DFT results

MACE-MPA-0 (machine-learned potential) predicts that intermetallic Ta2Cr (space group I4/mmm) has a bulk modulus of 245 GPa.
HSE06 predicts that rock-salt PbTe (sheared by +3.6% between the [110] and [001] axes) has a calculated smallest direct gap of 1.144 eV, an energy relative to the unstrained cell of 2.195 meV/atom and a shear stress of 0.565 GPa. In the lab, unstrained PbTe (rocksalt, Fm-3m) shows a smallest direct gap of 0.32 eV (300 K, direct).